DFT results

According to GGA-PBEsol, AlScY2O6 (P4/mmm, no. 123) has a mean electron mass of 0.48 m_e.